Simulation summary

- atomic N adsorbed on 4H-SiC(0001), with one H on each top Si atom, adsorbate loading of 1.02 per nm²: r²SCAN+rVV10 (remark: not checked against measurements; at best metastable, as a reacted form is lower in r2SCAN+rVV10; a bond of the surface opens) energy of adsorption, negative when adsorption is favorable -1.83 eV, adsorption energy relative to ½ N<sub>2</sub> 2.97 eV
- BuOH adsorbed on α-cristobalite SiO2(101) with 4.9 single silanols per nm², associative (non-dissociative) adsorption at 0.61 nm⁻²: rev-vdW-DF2//r²SCAN+rVV10 (remark: the same calculation in r2SCAN+rVV10 missed its lab check) energy of adsorption, negative when adsorption is favorable -0.92 eV
- SiMe4 adsorbed on bare monoclinic ZrO2(-111), associative (non-dissociative) adsorption at 0.75 nm⁻²: HSE06-D3//r²SCAN+rVV10 (remark: not checked against measurements) energy of adsorption, negative when adsorption is favorable -0.82 eV
- SiH(NMe2)3 adsorbed on hydroxylated monoclinic HfO2(-111), with 2.3 terminal OH and 2.3 bridging OH per nm², associative (non-dissociative) adsorption at 0.76 nm⁻²: HSE06-D3//r²SCAN+rVV10 (remark: not checked against measurements) energy of adsorption, negative when adsorption is favorable -1.45 eV
- MoF<sub>6</sub> on clean CoSi<sub>2</sub>(111) with a Si-Co-Si trilayer termination, associative (non-dissociative) adsorption at 0.91 nm⁻²: r²SCAN+rVV10 (remark: not checked against measurements; partly dissociated, with a bond stretched by over 18%; distant slab atoms move, so it may depend on the cell's size; at best metastable, as a reacted form is lower in r2SCAN+rVV10) energy of adsorption, negative when adsorption is favorable -2.92 eV
- Hf(OiPr)4 adsorbed on β-Si3N4(0001) with 6.0 F and 6.0 NH per nm², associative (non-dissociative) adsorption at 0.67 nm⁻²: ωB97M-V//r²SCAN+rVV10 (remark: not checked against measurements; counts from the monomer, though the vapour can be largely dimers) energy of adsorption, negative when adsorption is favorable -1.30 eV
- cyclo[CH(SiI<sub>3</sub>)CHCHCHCH] on Si-terminated IrSi(011) (axes b < a < c): rev-vdW-DF2 (remark: this method missed its lab check) E<sub>ad</sub> (negative = bound) -1.96 eV, formation energy (gas-phase reference states: HI, SiH<sub>4</sub>, CH<sub>4</sub>, H<sub>2</sub>) 1.85 eV
- TiCp(NMe2)3 adsorbed on hydroxylated α-Al2O3(0001), with 15.3 bridging OH per nm², associative (non-dissociative) adsorption at 0.73 nm⁻²: HSE06-D3//r²SCAN+rVV10 (remark: not checked against measurements) energy of adsorption, negative when adsorption is favorable -1.13 eV
- Ti(NMe2)4 adsorbed on bare Ge(100), with buckled dimers (p(2×2)), coverage 0.78 per nm², intact: HSE06-D3//r²SCAN+rVV10 (remark: the same calculation in r2SCAN+rVV10 missed its lab check) energy of adsorption, negative when adsorption is favorable -2.24 eV
- Co(CO)<sub>3</sub>(NO) adsorbed on Ru(0001) bearing a monolayer H overlayer in fcc hollows, associative (non-dissociative) adsorption at 0.99 nm⁻²: rev-vdW-DF2 (remark: not checked against measurements; at best metastable, as a reacted form is lower in r2SCAN+rVV10) energy of adsorption, negative when adsorption is favorable -0.37 eV
- SiH3(NiPr2) adsorbed on bare β-Ga2O3(010), coverage 0.73 per nm², intact: r²SCAN+rVV10 (remark: not checked against measurements; partly dissociated, with a bond stretched by over 18%; the surface is metastable, as it has a lower form; at best metastable, as a reacted form is lower in r2SCAN+rVV10) energy of adsorption, negative when adsorption is favorable -1.91 eV
- Hf(OtBu)4 adsorbed on bare TiN(100), associative (non-dissociative) adsorption at 0.56 nm⁻²: vdW-DF2 (remark: the same calculation in r2SCAN+rVV10 missed its lab check) energy of adsorption, negative when adsorption is favorable -2.29 eV
- CpH adsorbed on Sc/Si-terminated ScSi(010) (axes c < a < b): r²SCAN+rVV10//rev-vdW-DF2 (remark: the same calculation in rev-vdW-DF2 missed its lab check) E<sub>ad</sub> (negative = bound) -1.50 eV, reaction energy of formation from gaseous CH<sub>4</sub> and gaseous H<sub>2</sub> 5.27 eV
- CH4 adsorbed on hydroxylated wurtzite ZnO(0001), with 5.6 bridging OH per nm², coverage 0.92 per nm², intact: RPBE-D3//r²SCAN+rVV10 (remark: not checked against measurements; the slab has an unscreened polarization field) energy of adsorption, negative when adsorption is favorable -0.27 eV
- N,N'-diisopropylformamidine adsorbed on bare Cu(111), coverage 0.67 per nm², intact: r²SCAN+rVV10 (remark: this method missed its lab check) energy of adsorption, negative when adsorption is favorable -1.56 eV
- cyclo[CH(CH<sub>2</sub>CH<sub>3</sub>)CH<sub>2</sub>CH<sub>2</sub>CH<sub>2</sub>CH<sub>2</sub>] on Ni-terminated δ-Ni<sub>2</sub>Si(100) (axes b < a < c): RPBE//rev-vdW-DF2 (remark: the same calculation in rev-vdW-DF2 missed its lab check) E<sub>ad</sub> (negative = bound) 0.18 eV, reaction energy of formation from gaseous CH<sub>4</sub> and gaseous H<sub>2</sub> 5.85 eV
- cyclo[CH(SiH<sub>3</sub>)CHCHCHCH] adsorbate on tetragonal MoSi<sub>2</sub>(112) with Si termination: RPBE//rev-vdW-DF2 (remark: the same calculation in rev-vdW-DF2 missed its lab check) E<sub>ad</sub> (negative = bound) -0.61 eV, E<sub>form</sub> (ref. SiH<sub>4</sub>(g), CH<sub>4</sub>(g), H<sub>2</sub>(g)) 6.07 eV
- (CH<sub>3</sub>)<sub>3</sub>CNH<sub>2</sub>_ads on iridium (111): optB88-vdW//rev-vdW-DF2 (remark: the same calculation in rev-vdW-DF2 missed its lab check) E<sub>ad</sub> (negative = bound) -1.62 eV, E<sub>form</sub> (ref. CH<sub>4</sub>(g), NH<sub>3</sub>(g), H<sub>2</sub>(g)) 0.98 eV
- CH<sub>3</sub>CN on Al/Ni-terminated NiAl(110): optB88-vdW//rev-vdW-DF2 (remark: the same calculation in rev-vdW-DF2 missed its lab check) E<sub>ad</sub> (negative = bound) -1.07 eV, E<sub>form</sub> (ref. CH<sub>4</sub>(g), NH<sub>3</sub>(g), H<sub>2</sub>(g)) 2.23 eV
- CO adsorbed on Si(111), with one H on each top Si atom, coverage 0.87 per nm², intact: rev-vdW-DF2//r²SCAN+rVV10 (remark: not checked against measurements) energy of adsorption, negative when adsorption is favorable -0.08 eV
- SiH3N(C(CH3)(NCH3))(CH3) adsorbed on Ni/Si-terminated NiSi(010) (axes b < a < c): optB88-vdW//rev-vdW-DF2 (remark: the same calculation in rev-vdW-DF2 missed its lab check) E<sub>ad</sub> (negative = bound) -1.97 eV, formation energy (gas-phase reference states: CH<sub>4</sub>, NH<sub>3</sub>, SiH<sub>4</sub>, H<sub>2</sub>) 2.20 eV
- SiMe2(NMe2)2 adsorbed on bare Ta(110), associative (non-dissociative) adsorption at 0.81 nm⁻²: vdW-DF2 (remark: the same calculation in r2SCAN+rVV10 missed its lab check; at best metastable, as a reacted form is lower in r2SCAN+rVV10) energy of adsorption, negative when adsorption is favorable -0.68 eV
- AlClF2 adsorbed on Al/Co-terminated CoAl(110): r²SCAN+rVV10//rev-vdW-DF2 (remark: the same calculation in rev-vdW-DF2 missed its lab check; the slab's lower magnetic state isn't used) E<sub>ad</sub> (negative = bound) -2.27 eV, formation energy referenced to solid Al and gas-phase HCl, HF and H<sub>2</sub> -5.85 eV
- CpH adsorbed on Al-terminated Al3Ti(110): RPBE//rev-vdW-DF2 (remark: the same calculation in rev-vdW-DF2 missed its lab check) E<sub>ad</sub> (negative = bound) 0.01 eV, reaction energy of formation from gaseous CH<sub>4</sub> and gaseous H<sub>2</sub> 6.51 eV